Computed values

[rSCAN] tetragonal Ta₂Pd (I4/mcm, no. 140), fixed Ta₂Ni cell: computed VBM–CBM gap = 0.0 eV
[r²SCAN+rVV10] orthorhombic NiCuAl₂ (Cmme, no. 67): cell volume per atom = 12 Å^3/atom
[DFT (PBEsol)] orthorhombic SrCaNi₂Al₆ (Amm2, no. 38), fixed SrCaPt₂Al₆ cell: N(E) within ~0.2 eV of E_F = 0.532 states/eV per atom
[rev-vdW-DF2] Pb4Bi4Se5Te5 (Pm), +0.8% biaxial strain in the (001) plane: computed VBM–CBM gap = 0.5 eV
[r2SCAN meta-GGA] hexagonal Zr₃ReAl₃Si₂ (P6̄2m, no. 189), uniaxially strained by +3% along [0001]: lattice parameter a = 6.546 angstrom, c-axis lattice parameter = 4.234 angstrom, ρ = 6.308 g/cm³, mean nearest-neighbour (NN) spacing = 2.654 angstrom, shortest Si nearest-neighbour distance = 2.562 angstrom, distance from Si to its farthest first-shell neighbor = 2.874 angstrom
[DFT (PBEsol)] tetragonal V₃B₂ (P4/mbm, no. 127), under biaxial strain of -0.8% in the (001) plane: index of refraction n for 589 nm light = 3.549, index of refraction n for 193 nm light = 1.574
[DFT (PBEsol)] orthorhombic NiAuIn (Imma, no. 74), uniaxially strained by +1.6% along [010]: N(E) within ~0.2 eV of E_F = 0.455 states/eV per atom, total energy per atom referenced to zero strain = 0.884 meV/atom, applied uniaxial stress (σ > 0 for tension) = 1.139 GPa
[r2SCAN meta-GGA] tetragonal Ba₂Zn₇Cd (P4̄m2, no. 115), +2% uniaxial deformation along [110], cell otherwise fixed: mean nearest-neighbour (NN) spacing = 2.837 angstrom, shortest Ba nearest-neighbour distance = 3.485 angstrom, distance from Ba to its farthest first-shell neighbor = 3.935 angstrom
[DFT-LDA] MoCu3Te4 (P-43m) (remark: without LO-TO splitting): highest phonon wavenumber at q = 0 (without LO–TO splitting) = 247 1/cm
[rSCAN] rhombohedral Mg₂YSbO₆ (R3, no. 146), fixed Mg₂YBiO₆ cell: computed VBM–CBM gap = 3.9 eV
[AM05] cubic HgPd₂Ag (Fm3̄m, no. 225): cell volume per atom = 16 Å^3/atom
[DFT (PBEsol)] monoclinic ZnPb₄Se₂Te₃ (C2/m, no. 12), fixed ZnHg₄Se₂Te₃ cell: N(E) within ~0.2 eV of E_F = 0.092 states/eV per atom